BaZnO2 (P3121) by DFT (r2SCAN) -> largest principal effective mass of holes 4.42 m_e, energy separation to the next band at the valence band maximum 0.08 eV, closest approach in energy of the next band to the lowest conduction band in the vicinity of the CBM 1.45 eV, smallest energy separation to the next band among states near the valence band maximum 0.00 eV